Computed values

4H-silicon carbide, C-site O complexed with C-site O, polytype 4H, defect charge 0, C position with 4-fold Si coordination at 1.88-1.90 Å by r2SCAN meta-GGA (remark: such values missed their lab check) → ΔEB(C 1s) w.r.t. perfect bulk (initial-state approx., 1 atom, 4.2 Å from defect center) 0.18 eV, ΔEB(C 1s) w.r.t. perfect bulk (initial-state approx., 1 atom, 4.7 Å from defect center) 0.07 eV